DFT results

With r²SCAN+rVV10, we obtain for La6Ge2Te3S (C2/m) a calculated band-gap energy (incl. SOC) of 0.00 eV.

With DFT (r2SCAN), we obtain for CuSb(PO4)2 (P2_1/m) an absolute value of the nuclear quadrupole coupling constant of antimony of 64.3 MHz and a highest Sb NQR frequency of 19.1 MHz.

Calculations on MoNi2Rh (Pnma) with DFT (r2SCAN) yield a reflectance (λ = 450 nm) of 70 %, a reflectance (λ = 550 nm) of 66 %, a reflectance (λ = 633 nm) of 65 % and a reflectance (λ = 650 nm) of 65 %.

Calculations on L12 trititanium aluminide with DFT (r2SCAN) yield a Ti 3d projected DOS at the Fermi level (states/eV per Ti atom) of 1.08 and an Al 3p projected DOS at the Fermi level (states/eV per Al atom) of 0.17.